{"formula": "ordered In0.5Al0.5P", "sg": "P-4m2", "case": "Si at an interstitial site (Si_i)", "xc": "r2SCAN with HSE06 band edges", "remark": "a lower state may be missing; an unsure finite-size correction; a charge may not be stable", "transition level above valence band (+3/+2) [eV]": 0.32, "transition level below conduction band (+3/+2) [eV]": 1.95}
{"formula": "m-HfO2", "case": "Hf-site Rh (Rh_Hf), charge -2, spin 1/2, about C1 symmetry, nucleus: Rh with 5 O at 2.02 to 2.20 Å, part of the defect and with the most spin", "xc": "HSE06", "remark": "transition-metal guests' couplings missed their lab check; the orbital term is left out, and may be large", "isotropic ¹⁰³Rh hyperfine coupling a [MHz]": 40.3, "axial ¹⁰³Rh hyperfine coupling b (A∥ = a + 2b) [MHz]": -24.7}
{"formula": "amorphous Ga-Zn oxide (Ga:Zn = 1:2)", "case": "O atom (bonded to 1 Ga and 3 Zn at 1.86 to 2.16 Å) (the lower in coupling of 2 such), defect-free, quenched sample 4", "xc": "LAK on r2SCAN geometries", "remark": "such values missed their lab check; a learned potential made the glass", "quadrupole coupling C_Q of ¹⁷O [MHz]": -3.38}
{"formula": "AlH2Cl(ads) → AlH2(ads) + Cl(ads) on RuAl(110) with mixed Al/Ru termination", "xc": "optB88-vdW//rev-vdW-DF2", "remark": "this method puts whole depositions too far uphill", "reaction energy (each species adsorbed separately) [eV]": 0.77}